Computed values

With SevenNet-l3i5 (machine-learned potential), we obtain for the (010) surface of clinosafflorite (cobalt diarsenide) (8.7-Å-thick slab) a surface energy of 1.00 J/m². Calculations on the (101) surface of khatyrkite (CuAl$_{2}$) (3.7-Å-thick slab) with PBE (remark: doubtful: it includes the strain energy of another functional's geometry) yield a surface energy of 1.14 J/m². With WC, we obtain for the (10-10) surface of AuCdSn2 (space group P-3m1) (15.6 Å film) (remark: doubtful: it includes the strain energy of another functional's geometry) a surface energy of 0.59 J/m². Calculations on the (110) surface of sphalerite (zinc(II) sulfide) (5.7-Å-thick slab) with LDA (remark: doubtful: it includes the strain energy of another functional's geometry) yield a surface energy of 0.69 J/m². In the lab, Fe (δ, Im-3m) shows a mean surface energy of 2.08 J/m² (solid at melting point). With PET-OMat-S (machine-learned potential), we obtain for the (001) surface of bcc Fe (space group Im-3m) (7.2 Å film) a surface energy of 2.67 J/m². With PW91, we obtain for chalcopyrite copper gallium selenide (110) (5.9-Å-thick slab) (remark: doubtful: it includes the strain energy of another functional's geometry) a surface energy of 0.40 J/m². Calculations on the (001) surface of monoclinic aluminium tantalate (AlTaO$_{4}$) (space group C2/m, no. 12) (6.1-Å-thick slab) with PBEsol yield a surface energy of 0.88 J/m². Calculations on the (010) surface of Ge2STe (space group Cm) (13.9 Å film) with PET-MAD-S 1.6 (machine-learned potential) yield a surface energy of 0.33 J/m². When CdO (Fm-3m) is measured, the mean surface energy is 0.5 J/m² (rough surface enthalpy from heat of dissolution of powder, heat of solution calorimetry). With PET-OMat-S (machine-learned potential), we obtain for the (110) surface of cubic cadmium(II) oxide (CdO) (space group F$\bar{4}$3m, no. 216) (9.1-Å-thick slab) a surface energy of 0.72 J/m². With PBE, we obtain for the (0001) surface of beta-Sn3N4 (space group P63/m) (6.9 Å film) a surface energy of 1.48 J/m². Experiment gives Mo (bcc, Im-3m) a mean surface energy of 2.2 J/m². With PBEsol, we obtain for the (110) surface of molybdenum (Mo) (6.7-Å-thick slab) (remark: doubtful: it includes the strain energy of another functional's geometry) a surface energy of 3.23 J/m². With PBE, we obtain for orthorhombic Mo$_{2}$NbTi (010) (space group Imm2, no. 44) (4.5-Å-thick slab) a surface energy of 2.36 J/m². Calculations on orthorhombic TiTa$_{2}$C$_{3}$ (001) (space group Immm, no. 71) (4.7-Å-thick slab) with PET-MAD-S 1.6 (machine-learned potential) yield a surface energy of 4.18 J/m². Calculations on the (010) surface of InGa2As3 (space group Imm2) (6.2 Å film) with PBE+D3 (remark: doubtful: it includes the strain energy of another functional's geometry) yield a surface energy of 0.79 J/m². With PBEsol, we obtain for rhombohedral Ti$_{3}$O$_{2}$ (10$\bar{1}$1) (space group R$\bar{3}$c, no. 167) (6.3-Å-thick slab) a surface energy of 1.99 J/m². Calculations on monoclinic PtIrSi$_{2}$ (001) (space group P2$_{1}$/m, no. 11) (12.1-Å-thick slab) with PBEsol yield a surface energy of 2.16 J/m². With r²SCAN, we obtain for orthorhombic nickel germanide (001) (space group Pnma, no. 62) (5.7-Å-thick slab) a surface energy of 1.50 J/m². With PBE, we obtain for the (11-20) surface of Li2GeWO6 (space group R-3) (7.6 Å film) a surface energy of 0.98 J/m². Calculations on tetragonal Hf$_{3}$Si$_{2}$ (100) (space group P4/mbm, no. 127) (14.0-Å-thick slab) with r²SCAN yield a surface energy of 2.52 J/m². Calculations on orthorhombic NaKTe (001) (space group Pnma, no. 62) (18.7-Å-thick slab) with PBEsol+D3(BJ) (remark: doubtful: it includes the strain energy of another functional's geometry) yield a surface energy of 0.46 J/m². With MACE-MPA-0 (machine-learned potential), we obtain for cubic Ru$_{2}$Mg$_{3}$ (001) (space group P4$_{1}$32, no. 213) (3.5-Å-thick slab) a surface energy of 1.37 J/m². With PBE+D3, we obtain for monoclinic Li$_{4}$GeSiS$_{6}$ (010) (space group Cm, no. 8) (17.7-Å-thick slab) (remark: doubtful: it includes the strain energy of another functional's geometry) a surface energy of 0.41 J/m². With PBE, we obtain for rock-salt strontium telluride (110) (9.4-Å-thick slab) (remark: doubtful: it includes the strain energy of another functional's geometry) a surface energy of 0.55 J/m². Calculations on the (11-20) surface of CuCrS2 (space group R3m) (3.5 Å film) with MACE-MPA-0 (machine-learned potential) yield a surface energy of 0.40 J/m². Calculations on orthorhombic PtRhO$_{4}$ (010) (space group Cmmm, no. 65) (9.6-Å-thick slab) with PBE (remark: doubtful: it includes the strain energy of another functional's geometry) yield a surface energy of 0.91 J/m². With LDA, we obtain for cubic InNa (110) (space group Pm$\bar{3}$m, no. 221) (13.4-Å-thick slab) (remark: doubtful: it includes the strain energy of another functional's geometry) a surface energy of 0.49 J/m². With PBE+rVV10L, we obtain for cubic germanium monotelluride (100) (space group Fm$\bar{3}$m, no. 225) (18.0-Å-thick slab) (remark: doubtful: it includes the strain energy of another functional's geometry) a surface energy of 0.30 J/m². When Se (P3121) is measured, the mean surface energy is 0.291 J/m² (sessile drop). Calculations on the (110) surface of Se (space group Pbam) (7.2 Å film) with SevenNet-l3i5 (machine-learned potential) yield a surface energy of 0.02 J/m². With PET-MAD-S 1.6 (machine-learned potential), we obtain for trigonal Al$_{2}$InScN$_{4}$ (11$\bar{2}$0) (space group P3m1, no. 156) (5.0-Å-thick slab) a surface energy of 1.73 J/m². When SiO2 (amorphous) is measured, the mean surface energy is 0.259 J/m² (296 K, heat of solution). With LDA, we obtain for the (110) surface of stishovite (silicon dioxide) (space group P4$_{2}$/mnm, no. 136) (5.9-Å-thick slab) (remark: doubtful: it includes the strain energy of another functional's geometry) a surface energy of 1.32 J/m². With PBEsol, we obtain for monoclinic NiPt$_{3}$Si$_{4}$ (010) (space group P2$_{1}$/m, no. 11) (7.1-Å-thick slab) a surface energy of 1.78 J/m². Calculations on fluorite-type cobalt disilicide (110) (space group Fm$\bar{3}$m, no. 225) (3.8-Å-thick slab) with PBEsol yield a surface energy of 1.89 J/m².